Calculated properties

When gaseous GeHI2 (name: diiodogermyl radical) is calculated with B2GP-PLYP-D3(BJ)//ωB97X-D3(BJ) (remark: not checked against measurements; probably a little low, as the bonds to iodine come out too short), the vertical electron affinity is 2.29 eV and the first VDE of the corresponding monoanion is 3.54 eV.

When an F atom (bonded to P) of intact adsorbed PF5 on hydroxyl-covered (0001) face of alpha-Al2O3 bearing 15.3 bridged OH groups per square nanometre (coverage = 0.73/nm2) is calculated with r²SCAN ΔSCF on r²SCAN+rVV10 geometries (remark: its lab check passed, but had no case like this; at best metastable, as a reacted form is lower; a bond of the surface opens), the F 1s XPS binding energy referred to the vacuum level of the surface before adsorption and calibrated to a single measured peak is 690.89 eV.

When the oxygen vacancy in rutile (TiO2) (charge +1, spin 1/2, about Cs symmetry, nucleus: O with 3 Ti at 1.87 to 1.99 Å, 1.99 Å from the atom with the most spin) is calculated with r²SCAN on HSE06 geometries (remark: the defect's images may have set the spin's place; its structure isn't quite that of the measured centre), the spin density integrated over the atom's Voronoi cell is 0.013 electrons.

When N,N'-diisopropyl-N'',N''-dimethylguanidine adsorbed on α-cristobalite SiO2(101) with 4.9 single silanols per nm² (coverage 0.61 per nm², intact) is calculated with rev-vdW-DF2//r²SCAN+rVV10 (remark: the same calculation in r2SCAN+rVV10 missed its lab check; at best metastable, as a reacted form is lower in r2SCAN+rVV10), the ΔE_ads (negative means binding) is -1.16 eV.

When the reaction cyclo[CH(Si)CHCHCHCH]* → (Cp)* + Si* on Ni-terminated δ-Ni2Si(100) (axes b < a < c) is calculated with harmonic transition-state theory on rev-vdW-DF2 (remark: this method missed its lab check on barriers), the log₁₀ of the forward rate constant kf (s⁻¹) at 200 °C is 6.6, the log₁₀ of the forward rate constant kf (s⁻¹) at 300 °C is 7.9 and the log₁₀ of the forward rate constant kf (s⁻¹) at 400 °C is 8.7.

When the reaction O-H* + HfCp2Me2 → O-Hf(C5H5)Me2* + CpH (HfCp2Me2 = bis(cyclopentadienyl)dimethylhafnium) at a full inhibitor layer of butanethiol (bound by BuSH + OH* → C4H9S* + H2O; 3.3 per nm²) on a-HfO2 with a surface OH coverage of 6.7 per nm² (1.19 nm² surface unit cell, gas-phase pressure of 10 Pa) is calculated with transition-state theory on ωB97M-V//r²SCAN+rVV10 (remark: not checked against measurements; a surface atom is drawn up, over an unknown barrier; an unconfirmed saddle; one patch of a glass that a learned potential made; with estimated vibrations), the log k (base 10, k in s⁻¹) for the surface reaction from the adsorbed state at 250 °C is -18.9.

When subsurface interstitial C under the Al/Co-terminated CoAl(110) surface (1.5 C atoms/nm², most stable site 2.15 to 4.3 Å deep) is calculated with rev-vdW-DF2 (remark: a whole plane shifted sideways, so it may depend on the slab's size), the lowest of three vibrational eigenfrequencies with only the C atom free to move is 581 cm-1, the C vibrational frequency (second highest of three modes, frozen lattice) is 601 cm-1 and the C local vibrational mode (LVM) frequency, highest of three, host frozen is 819 cm-1.

We ran HSE06 on r²SCAN geometries on an O atom (neighbours Ga at 1.87 Å (which has 4 O), Zn at 1.95 Å (4 O), Zn at 2.06 Å (4 O), Zn at 2.31 Å (4 O); 2.41 Å from the defect) at interstitial H (charge 0; as H on metal; nearest metals Zn at 1.7 Å, In at 2.2 Å, Zn at 2.4 Å, Zn at 2.6 Å and Zn at 3.2 Å) in In-Ga-Zn oxide (amorphous, 1:1:2 metal atomic ratio) (remark: a learned potential made the glass; the structure isn't a minimum in HSE06; this form is never the stable one in HSE06) and found that its Ns↑ − Ns↓ in the atom's PAW sphere is 0.006 electrons and its p contribution to the atom's net spin in its projector augmented-wave (PAW) sphere is 0.114 electrons.